{"compound": "a-InGaZnO₄ (cooling rate 270 K/ps)", "system": "O atom (neighbours Zn at 1.97 Å (which has 4 O), In at 2.07 Å (5 O), Zn at 2.07 Å (4 O), In at 2.20 Å (5 O)), defect-free quenched configuration #5", "method": "HSE06 ΔSCF on r²SCAN geometries", "remark": "not checked against measurements; a learned potential made the glass", "core-level O 1s binding-energy shift (relative to its element's mean in the defect-free film) [eV]": 0.55}